DFT results

HSE06 predicts that V_O defect in the interface region of a-HfO2 on a-Al2O3 (in the amorphous HfO2, 1.9 Å away from interface 1) (remark: one site in one model; a metastable level; the glass itself may hold the carrier; the defect moves or rebonds away from this site; a lower structure may be missing; this method missed its lab check) has a transition level above valence band of amorphous HfO2 (+2/+1) of 5.55 eV.